Calculated properties

| crystal | case | functional | remark | result |
|---|---|---|---|---|
| formation of [Bi(C2H8N2)2(H2O)4]³⁺ from [Bi(C2H8N2)(H2O)5]³⁺ and C2H8N2 in water with loss of H2O | ligand, in any protonation state: ethylenediamine | ωB97M-V/SMD//B3LYP-D4 with 12 explicit outer waters | this method missed its lab check; the method's mean absolute error on like measurements is 2.5 log units; a structure keeps a stray imaginary mode | log K for binding at 25 °C 7.9; standard Gibbs free energy change for the reaction at 25 °C -45.1 kJ mol⁻¹ |
| fluorinated m-ZrO2(-111) with 18.0 F/nm² | reaction Zr(dmae)2* + 2 F* → Zr vacancy + ZrF2(dmae)2(g) (dmae = 2-dimethylaminoethoxide) at a top Zr atom (originally bonded to 6 F; already out on the surface, 6.4 Å from its lattice site), restructured surface, 1.33 nm² supercell | r2SCAN+rVV10 | not checked against measurements; includes a rearrangement of the surface; the surface has many rebuilt forms, and lower ones may exist; the surface is metastable, as it has a lower form | ΔE_des of the etch product 4.07 eV |
| hydroxylated (-111) surface of monoclinic HfO2, bearing 2.3 terminal and 2.3 bridging OH groups per square nanometre | reaction Cr(CO)6 → Cr(CO)5* + CO (neutral ligand's displacement), 1.31 nm² supercell | r2SCAN+rVV10 | - | d(Cr–O) at the TS (bond formed) 2.86 Å; transition-state interatomic distance of the Cr–C bond broken in the reaction 2.91 Å; lower bound on the imaginary mode frequency at the first-order saddle point 127 1/cm |
| gas-phase dissociative ionization e⁻ + LaCl2(OEt) → LaCl(OEt)⁺ + Cl + 2 e⁻ | - | PBE0-D3(BJ)//ωB97X-D3(BJ) | not checked against measurements | thermodynamic threshold energy at 0 K 10.49 eV |
| Hf adatom on porous free-standing graphene lacking one six-atom ring, the 6 dangling-bond edge atoms each capped by one F | in its adsorbed configuration | r2SCAN+rVV10 | this method missed its lab check | distance from the sheet's mid-plane 2.01 Å |
| N_i near the SiO2/Si3N4 interface | within amorphous SiO2, 1.7 Å off interface 1, attached to 3 Si in charge state q = +1, to 2 Si in charge state q = -3 | HSE06 hybrid DFT | one site in one model; its depth differs with its charge | M_tot (spin) for charge state -1 0.00 μB; N–O bond length, the shortest bond of the N atom, in charge state -1 1.477 Å; IAO charge of the N atom, charge state -1 -0.70 e |
| 3C-carborundum | cobalt incorporated on the silicon sublattice, 3C polytype, charge -1, spin 2, about D2d symmetry, nucleus: Si with 4 C at 1.85 to 1.89 Å, 3.08 Å from the atom with the most spin, mean of 8 alike | r2SCAN on HSE06 geometries | the isotropic part lacks core polarization | ²⁹Si isotropic hyperfine coupling constant -1.01 MHz; A_dip(²⁹Si) (A∥ = A_iso + 2A_dip) -0.42 MHz |
| the transition state for diffusion of N into the W(100) surface | 1.2 N atoms/nm², between its most stable site on the surface and that up to 2.15 Å deep | rev-vdW-DF2 | - | N vib. freq. (fixed host, lower of 2 modes ⊥ to path) 615 1/cm; N vibrational frequency (higher of two transverse modes, frozen lattice) 724 1/cm |